First-principles data

| Compound | Space group | Functional | Remark | Result |
|---|---|---|---|---|
| Rb3InSi5O12(OH)2 | Cc | HSE | - | theoretical E<sub>gap</sub> 6.06 eV |
| Ti<sub>5</sub>NbFe<sub>4</sub> | P4/mmm, tetragonal | r²SCAN | - | average QTAIM charge of Ti 1.22 e; average QTAIM charge of Nb -0.60 e; average QTAIM charge of Fe -1.38 e |
| Tm2Fe17C3 | R-3m | r²SCAN | - | resistivity × MFP, worst axis 25.3 ×10⁻¹⁶ Ω m²; spin polarisation of the current 54 % |
| Mg<sub>5</sub>AgIn<sub>2</sub>Ga<sub>2</sub> | P4/mbm, tetragonal | r²SCAN | - | 4s-projected electron count per Ga site in the occupied bands 1.5; E<sub>F</sub>-referenced center of mass of the occupied Ga 4s partial DOS -6.25 eV; 4p-projected electron count per Ga site in the occupied bands 3.0; E<sub>F</sub>-referenced center of mass of the occupied Ga 4p partial DOS -2.70 eV |
| Zr2FeCu | P4/mmm | r²SCAN | With all its spins parallel, the crystal lies 6.4 meV per spin above this order in r2SCAN, which is far more than in the model. So its spins don't follow the model, and none of these values can be relied on | Curie–Weiss temperature 976 K |
| Hg<sub>3</sub>ZrSe<sub>2</sub>F<sub>6</sub> | P-3m1, trigonal | r²SCAN | - | average QTAIM charge of Hg 0.69 e; average QTAIM charge of Zr 2.87 e; average QTAIM charge of Se -0.16 e; average QTAIM charge of F -0.77 e |
| ScHfIrPt | F-43m, cubic | r²SCAN | - | DOS at E<sub>F</sub> with SOC 0.67 per eV per atom; E<sub>coh</sub> (SOC) 6.46 eV/atom |
| Ga<sub>5</sub>Al | Cmmm, orthorhombic | r²SCAN | - | imaginary part of the interband dielectric function at 0.5 eV 169; imaginary part of the interband dielectric function at 0.75 eV 79; imaginary part of the interband dielectric function at 1 eV 63; imaginary part of the interband dielectric function at 1.25 eV 53; imaginary part of the interband dielectric function at 1.5 eV 38; imaginary part of the interband dielectric function at 2 eV 15 |
| TlAgF<sub>5</sub> | Immm, orthorhombic | r²SCAN | - | volume 17.2 Å^3/atom |
| ThRhSiH | P4/nmm | r²SCAN | - | average interband dielectric loss factor ε″ over the 800–2500 nm band 22 |
| BaCa<sub>2</sub>In<sub>6</sub>O<sub>12</sub> | P-6, hexagonal | r²SCAN | - | energy offset between the first and second valence bands 0.01 eV |
| La2VIr3P4 | P-4m2 | r²SCAN | - | EFG tensor eigenvalue V<sub>zz</sub> for La 2.73 ×10²¹ V/m²; η of the EFG at La 0.92; La quadrupolar coupling magnitude 13.6 MHz; position of the highest-frequency peak in the lanthanum NQR spectrum 2.65 MHz; EFG tensor eigenvalue V<sub>zz</sub> for V 1.21 ×10²¹ V/m²; η of the EFG at V 0.00 |